First-principles data

Within r2SCAN, the (001) surface of Ti4CrN5 [I4/mmm] (10.4 Å film) (remark: not the ground state) is found to have a workfunction of 2.72 eV.
Cl substituting for S in a sheet of Mg2Ga2S2Se3 (25% Cl) was studied in PBEsol (remark: doubtful: the k-mesh, or the interpolation on it, may be too coarse), where its workfunction equals 4.08 eV.